First-principles data

crystal & space group & theory & remark & result \\
\hline
antimony selenobromide (SbSeBr) & No. 62 & r2SCAN+D4 & - & formation energy -0.49 eV/atom \\
cesium uranium niobium oxide CsUNbO$_{6}$ & No. 14 & r2SCAN+rVV10 & - & density 5.63 g/cm³; energy above competing phases -23 meV/atom; cohesive energy 6.45 eV/atom \\
tantalum osmium carbide Ta$_{5}$Os$_{3}$C & No. 193 & r²SCAN & - & formation energy -0.34 eV/atom \\
zinc-blende chromium(II) sulfide & - & r²SCAN & the magnetic order is undecided & magnetic moment 0.00 μB/atom \\